First-principles data

According to HSE, rhenium substituting for molybdenum (Re_Mo) (site 3 of 4) in cubic Nb3Mo13 in Pm-3m (substituted fraction x = 1/26) has a substitution energy of -0.2 eV.
At the optB88-vdW level, a (110) slab of cubic Y2PdGa in Fm-3m (film thickness 12.4 Å) shows an electronic density of states near the Fermi level (within about 0.2 eV) of 0.777 states/eV per atom.
At the HSE level, a neutral Hf interstitial in BaHfS3 in Cmcm (30-atom cell, from the pure elements) (remark: doubtful: it includes the strain energy of another functional's geometry) shows a ΔEf of 0.2 eV.
According to r²SCAN+rVV10, a (110) slab of orthorhombic ordered TiNiGe0.5Si0.5 in Pmc21 (film thickness 9.7 Å) has a work function φ of 5.2 eV.
According to r²SCAN, tetragonal VNbMo2O10 in P4mm has a length of lattice vector a of 6.857 Å and a c-axis length of 4.068 Å.
At the r²SCAN level, magnesium substituting for calcium (Mg_Ca) in rhombohedral CaAu2Al in R-3m (substituted fraction x = 1/8) shows a length of lattice vector a of 4.450 Å, a c-axis length of 14.86 Å, a ⟨d⟩ from the doped site to its 14 NNs of 3.287 Å and a relative change in volume per atom of -2.008 %.
At the r²SCAN level, a (10-10) slab of hexagonal TaAgS2 in P63/mmc (film thickness 11.4 Å) shows a mean NN distance of 2.424 Å, a film thickness t from the outermost nuclear positions of 9.865 Å and a smallest interatomic separation of 2.392 Å.
At the HSE level, a (100) slab of orthorhombic VCr5 in Cmmm (film thickness 12.0 Å) shows a work function φ of 4.9 eV.
At the GGA-PBEsol level, the (11-20) surface of MnPdS2 in R-3m (6.2 Å film) shows a magnetization M of 0.6 Bohr magnetons per atom.
According to HSE, a (100) slab of tetragonal Zn2InAl2 in I4/mmm (film thickness 9.9 Å) (remark: doubtful) has an electronic density of states near the Fermi level (within about 0.2 eV) of 0.328 states/eV per atom.
According to HSE06+D3, a sheet of Mg2BrI3 in Pm (3 layers) has an electron affinity (EA) of 2.4 eV.
According to DFT-LDA, a (10-10) slab of hexagonal PdNi5 in P-62m (film thickness 11.3 Å) has a work function φ of 4.4 eV.
According to HSE, a (100) slab of triclinic copper(II) tantalate in P-1 (film thickness 3.6 Å) (remark: not the ground state) has a mean NN distance of 1.853 Å, a film thickness t from the outermost nuclear positions of 2.455 Å and a smallest interatomic separation of 1.808 Å.
At the PET-MAD-S 1.6 (machine-learned potential) level, a (100) slab of tetragonal Sn4PSe3 in I4/mmm (film thickness 11.6 Å) shows a surface energy σ of 0.2 J m⁻².
At the rVV10 level, a two-dimensional crystal of monoclinic MgZnBi in C2/m (2-layer stack) shows a mean NN distance of 2.772 Å, a z_max − z_min of the atomic positions of 12.13 Å and an average interlayer distance d of 7.448 Å.
At the r²SCAN level, the (101) surface of Rh5Cu in P4/mmm (10.4 Å film) shows a mean NN distance of 2.588 Å, a film thickness t from the outermost nuclear positions of 9.340 Å and a smallest interatomic separation of 2.537 Å.
According to DFT-LDA, zirconium substituting for lanthanum (Zr_La) (next to 4 Ag, 6 La and 4 Zn) in tetragonal La4AgZn3 in P4/mmm (substituted fraction x = 1/16) (remark: doubtful: it includes the strain energy of another functional's geometry) has a substitution energy of 0.5 eV.
At the GGA-PBEsol level, tetragonal Ti2Pt2AlSb in I-42d shows a median ħω of optical transitions of 2.434 eV.
According to HSE, a (11-20) slab of rhombohedral Ti3CoS6 in R-3 (film thickness 11.5 Å) has a calculated Eg of 0.0 eV. Measurements on bulk Co0.3333TiS2 (alloy) find a band gap of 0 eV (a metal, no gap).
According to PET-MAD-S 1.6 (machine-learned potential), tetragonal ordered In0.6Al0.4As0.2Sb0.8 in I-4m2 has a bulk modulus B of 49 GPa.
According to r²SCAN, the (100) surface of La2Sc2Ge2N in I4/mmm (6.5 Å film) has a surface energy σ of 1.4 J m⁻².
According to DFT-LDA, a (110) slab of tetragonal silver metaborate in I-42d (film thickness 11.5 Å) has an electron affinity (EA) of 4.8 eV.
According to GGA-PBEsol, wolframite-type gallium orthoniobate (remark: doubtful) has a mh* (harmonic average over directions) of 2.082 m0.
According to GGA-PBEsol, a (100) slab of tetragonal Al2MoO6 in P42/mnm (film thickness 9.0 Å) has an ionization potential of 7.3 eV.